Simulation summary

Crystal  Case  Method  N-Ti bond length (min) [Å]  Maximum bond distance r_max(N–Ti) [Å]
bare TiN(111), ending in Ti  surface N atom (bonded to 6 Ti; 1.1 Å below the surface's top heavy atom; one of 12 alike)  r2SCAN+rVV10  2.06  2.11